Computed values

At the r2SCAN+rVV10 level, CeYH2Cl4 (No. 187) shows a formation energy relative to the convex hull of 22 meV per atom, a cohesive energy of 4.41 eV atom⁻¹ and a mass density of 3.74 g/cm^3.